Simulation summary

r2SCAN predicts that MnFe2Co [I4/mmm] has an energy of formation of 0.04 eV per atom.

r2SCAN predicts that Hf2PdO5 [P2_1/c] has an energy of formation of -2.91 eV per atom.

r2SCAN predicts that HfIn2GeTe6 [P3] has an energy of formation of -0.52 eV per atom.

r²SCAN+U gives V2NiO5 [P-1] an energy of formation of -2.15 eV per atom.

r2SCAN gives NbBa3O6 [P1] an energy of formation of -2.86 eV per atom.

r2SCAN gives Ta3B [Pmc2_1] an energy of formation of -0.43 eV per atom.

r2SCAN predicts that TaTiN [P3m1] has an energy of formation of -1.27 eV per atom.

r2SCAN predicts that Ni3Co3C [P-3m1] has an energy of formation of 0.10 eV per atom.

r2SCAN predicts that Ti16CrAl15 [P4/mmm] has an energy of formation of -0.41 eV per atom.

r²SCAN+rVV10 predicts that MoTaHfSe6 [P-1] has an energy of formation of -1.02 eV per atom.

r²SCAN+rVV10 gives TaAgSb2S6 [R-3m] an energy of formation of -0.39 eV per atom.

r2SCAN gives SiP2O7 [C2/c] (no spin) an energy of formation of -2.47 eV per atom.

r²SCAN+rVV10 gives Zr2ThS6 [P31m] an energy of formation of -1.88 eV per atom.

r²SCAN+rVV10 gives SnZr2MgO6 [R-3] an energy of formation of -3.04 eV per atom.

r2SCAN predicts that GaSr3O2 [P-6m2] has an energy of formation of -1.90 eV per atom.

r²SCAN+rVV10 predicts that TiCrZnSe3S [P3m1] has an energy of formation of -1.07 eV per atom.